{"formula": "orthorhombic Ag2SnSe3", "sg": "Imm2", "case": "Sb substitutional on Sn (SbSn)", "xc": "r²SCAN+rVV10 with HSE06 band edges", "(+/0) donor level above the valence band [eV]": 0.05, "(+/0) donor level below the conduction band [eV]": 0.06}
{"formula": "NiB", "sg": "Cmcm", "case": "neutral B vacancy, B-rich", "xc": "r²SCAN", "ΔEf [eV]": 0.09}
{"formula": "rhombohedral Bi3ScS6(14-50) surface", "sg": "R-3", "case": "top layer 3 S, then Bi2S, from the bulk band edges", "xc": "HSE06", "ionisation energy [eV]": 5.93}
{"formula": "orthorhombic strontium scandate (SrSc2O4)", "sg": "Cmcm", "case": "(001)-oriented surface, top layer SrO, then O, from the bulk band edges", "xc": "HSE06", "ionisation energy [eV]": 4.75}